First-principles data

Ca2CoBiO6 (space group C2/m)
functional: r2SCAN
mean Co-site bond distance (CN = 6): 1.925 Å